Calculated properties

Al(C2H5)3F* + RhF5* → Al(C2H5)2F* + Rh(C2H5)F5* on RhAl(110) (Al/Rh termination) was studied in RPBE//rev-vdW-DF2 (remark: a bond is so stretched that an adsorbate may be little more than its pieces; the barrier may be far too high, as the path may not begin at the reactant's lowest pose; the path may not begin at the reactant's pose; only an estimate, as no saddle converged; a reactant or product has no intact minimum), where its reaction barrier referenced to the separately adsorbed reactants equals 1.73 eV.
F-decorated O vacancy near the interface of amorphous Al2O3 on amorphous SiO2 (1.2 Å into the a-Al2O3 from interface 1) was studied in DFT (r2SCAN) (remark: one site in one model; a nearby site is lower; a lower state of another sort isn't counted; includes a wider rearrangement of the stack; a lower structure may be missing; not checked against measurements), where its reaction energy of passivation with F2 as the atomic reservoir, E_F at midgap of amorphous Al2O3 (negative if exothermic) equals -5.66 eV and its DFT reaction energy of HF passivation with 1/2 H2 by-product, E_F at mid-gap in amorphous Al2O3 (negative values exothermic) equals -2.84 eV.
monolayer GeSe in the SnS structure (at +1% biaxial strain, uniform polarization reversal at fixed lattice, at the transition state) was studied in r2SCAN+rVV10 (remark: not checked against measurements), where its d_min(Ge–Se) for Ge with CN = 5 equals 2.47 Å and its longest Ge-Se distance for 5-coordinate Ge equals 3.44 Å.
the gas-phase dissociation S(OMe)2 → S(OMe) + OCH3 was studied in ωB97M-V//ωB97X-D3(BJ) (remark: not checked against measurements), where its dissociation energy at 0 K equals 2.71 eV.
a single Co adatom at a B step (with a triangular microfacet) of Cu(111) was studied in RPBE (remark: the same calculation in r2SCAN+rVV10 missed its lab check on barriers), where its activation energy for adatom hopping on the upper terrace equals 0.044 eV, its activation energy for adatom hopping along the foot of the step equals 0.310 eV, its hopping barrier for interlayer transport down the step, measured from the upper-edge site equals 0.506 eV, its Schwoebel barrier for hopping over the step edge (descent saddle less terrace saddle) equals 0.438 eV, its downhill exchange barrier at the step, from the upper edge equals 0.116 eV and its Ehrlich–Schwoebel barrier for exchange (step-descent saddle energy minus terrace saddle energy) equals 0.048 eV.
Within DFT (LDA), wurtzite GaN co-doped with Ca (16.7% of cation sites) and Ti (16.7% of cation sites) ((0001) film, ε_xx = ε_yy = 0%, single SQS cell (Ga32Ca8Ti8N48), single ferroelectric domain) (remark: the same calculation in r2SCAN+rVV10 missed its lab check) is found to have a piezoelectric strain coefficient d33,f of a clamped thin film, normal to the film plane of 5.30 pm/V.
A recoiling Si atom in ordered Si0.5Ge0.5 in F-43m (one 11.9 eV recoil event along [-1 1 0.2] in a 144-atom cell at 0 K, 4-fold coordinated by Ge, launched 43° from the vector to a bonded neighbour, initial line of flight passing 0.5 Å from the Si atom 3.9 Å ahead) was studied in r2SCAN molecular dynamics, where its t(E_pot,max) equals 112.9 fs, its displacement of the primary knock-on atom from its lattice site at maximum potential energy equals 4.12 Å, its minimum Ge–Ge pair separation r_min attained in the simulation box equals 2.39 Å, its d_min(Ge–Si) reached in the cell equals 1.90 Å and its minimum Si–Si pair separation r_min attained in the simulation box equals 2.28 Å.
SiO adsorbed on the Si-terminated NiSi2(111) surface was studied in rev-vdW-DF2, where its zero-point energy change on adsorption (ΔZPE) equals 0.05 eV, its Bader charge on the adsorbate (net) equals -0.71 e, its change in work function due to adsorption of one adsorbate per 1.15 nm² equals 0.19 eV and its wavenumber of the stiffest harmonic adsorbate mode equals 649 cm^-1.
Within r2SCAN on PBEsol geometries, amorphous TaSi2 (melt-quenched) (remark: a learned potential made the glass) is found to have a D(E_F) of 0.37 states/(eV atom) and an energy above the P6222 crystal of 0.402 eV/atom.
Within r2SCAN+rVV10, a surface O atom (bonded to H and Si, and to Hf of the adsorbate; 0.1 Å above the adsorbate-free surface's top heavy atom) beside the adsorbed product of the step O-Hf(NEt2)3* + H → O-Hf(NEt2)2(NEtCHMe)* + H2 (earlier: Hf(NEt2)4 binds at O-H and loses NEt2 as HNEt2) on SiO2(101) (α-cristobalite, single SiOH: 4.9 nm⁻²) (θ = 0.61 nm⁻²) (remark: the product may have lower forms) is found to have a length of the O–H bond of 0.99 Å, a length of the O–Si bond of 1.64 Å and an O(surface)-Hf(adsorbate) bond distance of 2.43 Å.
Within r2SCAN on r2SCAN+rVV10 geometries, a surface Al atom (bonded to 3 O, and to F of the adsorbate; 0.3 Å above the adsorbate-free surface's top heavy atom) beside reacted CF3COOH (split into C2F3O2 (on Al) and H (on O)) on bare, unpassivated (0001) surface of the α polymorph of Al2O3 (θ = 0.73 nm⁻²) (remark: other products may be lower) is found to have a net Bader charge of the aluminum atom in the ground state of 2.48 e and a final-state Bader charge of Al, including the core-hole charge of 2.96 e.
an unsupported 6-cation-layer HfO2 (010) slab cleaved from the monoclinic P21/c phase (each face with 2 extra O in peroxide form per 26 Å² surface cell) was studied in r2SCAN+rVV10 (remark: not checked against measurements), where its average bond length in cation layer 1 from the surface (averaged over both surfaces) equals 2.166 Å, its average bond length in cation layer 2 from the surface (averaged over both surfaces) equals 2.134 Å and its average bond length in cation layer 3 from the surface (averaged over both surfaces) equals 2.119 Å.
The reaction Hf(SCH3)2* + F* + CH3SH(g) → Hf(SCH3)3* + HF(g) at a top Hf atom (originally bonded to 6 F) on HfF4(100) (1.52 nm² cell) was studied in ωB97M-V//r2SCAN+rVV10 (remark: not checked against measurements; a state may be metastable), where its reaction energy of ligand uptake equals 0.81 eV.
Within DFT (r2SCAN), cleavage on the (103) plane of MoSi2 in I4/mmm (C11b structure, cut between atomic planes 2.00 Å apart, with Mo and Si outermost on both sides) (remark: r2SCAN probably overstates the clean faces' magnetism) is found to have a cleavage stress σ at an opening of 0.15 Å (unrelaxed) of 23.8 GPa, a cleavage stress σ at an opening of 0.3 Å (unrelaxed) of 37.4 GPa, a cleavage stress σ at an opening of 0.45 Å (unrelaxed) of 43.3 GPa, a cleavage stress σ at an opening of 0.53 Å (unrelaxed) of 44.0 GPa, a cleavage stress σ at an opening of 0.6 Å (unrelaxed) of 43.5 GPa and a cleavage stress σ at an opening of 0.8 Å (unrelaxed) of 37.9 GPa.
the gas-phase ion-pair formation e⁻ + IrI(CO)3 → IrI(CO)2⁻ + CO⁺ + e⁻ was studied in CCSD(T)//ωB97X-D3(BJ) (remark: not checked against measurements), where its thermochemical threshold at 0 K equals 13.27 eV.
Within hybrid DFT (HSE06), C_O in baddeleyite (zirconia) (q = +3, S = 1/2, 3-fold coordinated O site with a mean Zr–O distance of 2.09 Å, approximate C1 symmetry) is found to have a total spin-up minus spin-down population of the C atoms of 0.52 electrons, a total spin-up minus spin-down population of the O atoms of 0.29 electrons and a total spin-up minus spin-down population of the Zr atoms of 0.20 electrons.